DFT results

r²SCAN run on amorphous In-Ga-O with In:Ga = 1:2, Ga atom (bonded to 5 O; to 6 O without the defect; 3.96 Å from the defect) at an O vacancy holding one H (charge -1; as H on metal; the missing O was bonded to 2 In and 1 Ga; nearest metals Ga at 1.5 Å, In at 2.0 Å, In at 2.4 Å, Ga at 3.0 Å and Ga at 3.4 Å) (remark: such values missed their lab check; a learned potential made the glass; metals trap two of the electrons, and in HSE06 such forms are almost never as stable as charge +1) finished: quadrupole interaction constant C_Q of the ⁷¹Ga nucleus = 25.0 MHz, electric-field-gradient (EFG) asymmetry η = 0.41